With r2SCAN + Kubo-Greenwood on PBEsol geometries, we obtain for random substitution of aluminum by zinc in CuAl2 (copper dialuminide) (I4/mcm, no. 140) (11.9 defects per 100 lattice sites, i.e. 18% of the Al sublattice, static lattice, directionally averaged) a residual resistivity ρ0 of 6.6 micro-ohm cm and a residual resistivity per unit defect concentration of 0.55 μΩ cm per % of sites.
With PBEsol + Kubo-Greenwood, we obtain for Ti24W36N40 with an amorphous structure (prepared by melt quenching, static atoms) (remark: the same calculation in r2SCAN missed its lab check on glasses; its elements have begun to separate, so it may depend on the cell's size; a learned potential made the glass) a residual resistivity of 225 micro-ohm cm.
Calculations on randomly placed Zr vacancies in Zr4Al3 (P6/mmm) (6.2 per 100 lattice sites, or 11% of the Zr sites, begun with parallel moments, atoms at rest, averaged over directions, two spin channels in parallel) with PBEsol + Kubo-Greenwood (remark: spin mixing could raise it; many defects may have changed form on relaxing; relaxed without spin) yield a residual resistivity ρ0 of 122 micro-ohm cm and a residual resistivity per unit defect concentration of 20 μΩ cm per % of sites.
With PBEsol + Kubo-Greenwood, we obtain for random substitution of aluminum by tin in Al (aluminum) (Fm-3m, no. 225) (defect-to-lattice-site ratio 5.8:100, frozen ions, orientationally averaged) a residual resistivity ρ0 of 2.1 micro-ohm cm and a residual resistivity per unit defect concentration of 0.36 μΩ cm per % of sites.
With LDA + Kubo-Greenwood on PBEsol geometries, we obtain for randomly placed W atoms on Rh sites in Rh (Fm-3m) (12.0 per 100 lattice sites, atoms at rest, averaged over directions) a residual resistivity ρ0 of 28.6 micro-ohm cm and a residual resistivity per unit defect concentration of 2.4 μΩ cm per % of sites.
With r2SCAN + Kubo-Greenwood on PBEsol geometries, we obtain for random substitution of titanium by tantalum in TiN (titanium nitride) (Fm-3m, no. 225) (12.0 defects per 100 lattice sites, i.e. 24% of the Ti sublattice, static lattice, directionally averaged) (remark: spin-orbit coupling, which is left out, could raise it) a residual resistivity ρ0 of 3.9 micro-ohm cm and a residual resistivity per unit defect concentration of 0.32 μΩ cm per % of sites.
With PBEsol + Kubo-Greenwood, we obtain for Ru36Ta54N10 with an amorphous structure (prepared by melt quenching, static atoms) (remark: the same calculation in r2SCAN missed its lab check on glasses; a learned potential made the glass) a residual resistivity of 157 micro-ohm cm.
Calculations on fluorine atoms inserted at random interstitial positions in Al3Sc (scandium trialuminide) (Pm-3m, no. 221) (defect-to-lattice-site ratio 2.9:100, frozen ions, orientationally averaged) with LDA + Kubo-Greenwood on PBEsol geometries (remark: not checked against measurements; the interstitials may not be on their most stable site) yield a residual resistivity ρ0 of 36.2 micro-ohm cm and a residual resistivity per unit defect concentration of 13 μΩ cm per % of sites.
Calculations on random substitution of aluminum by indium in NiAl (nickel monoaluminide) (Pm-3m, no. 221) (25.0 defects per 100 lattice sites, i.e. 50% of the Al sublattice, static lattice, directionally averaged) with r2SCAN + Kubo-Greenwood on PBEsol geometries (remark: over 15% unsure, as the sampled cells differ; the extrapolation to zero broadening is over 20% unsure) yield a residual resistivity ρ0 of 7.2 micro-ohm cm and a residual resistivity per unit defect concentration of 0.29 μΩ cm per % of sites.
With PBEsol + Kubo-Greenwood, we obtain for Ta72Si18N10 with an amorphous structure (prepared by melt quenching, static atoms) (remark: the same calculation in r2SCAN missed its lab check on glasses; quenched so fast that a real film may be bonded otherwise; a learned potential made the glass) a residual resistivity of 176 micro-ohm cm.
With r2SCAN + Kubo-Greenwood on PBEsol geometries, we obtain for randomly placed Mn atoms on Mo sites in Mo (Im-3m) (3.0 per 100 lattice sites, begun with parallel moments, atoms at rest, averaged over directions, two spin channels in parallel) (remark: spin mixing could raise it severalfold; functionals differ widely on it; this functional tends to overestimate metals' moments) a residual resistivity ρ0 of 7.2 micro-ohm cm and a residual resistivity per unit defect concentration of 2.4 μΩ cm per % of sites.
Calculations on Mo30Si45C25 with an amorphous structure (prepared by melt quenching, static atoms) with PBEsol + Kubo-Greenwood (remark: the same calculation in r2SCAN missed its lab check on glasses; the true value may be far higher, owing to localization; glasses richer in Si come out far too low; some light atoms bonded to each other; a learned potential made the glass) yield a residual resistivity of 288 micro-ohm cm.
Calculations on random substitution of copper by silver in Cu (copper) (Fm-3m, no. 225) (defect-to-lattice-site ratio 12.0:100, frozen ions, orientationally averaged) with PBEsol + Kubo-Greenwood yield a residual resistivity ρ0 of 0.93 micro-ohm cm and a residual resistivity per unit defect concentration of 0.077 μΩ cm per % of sites.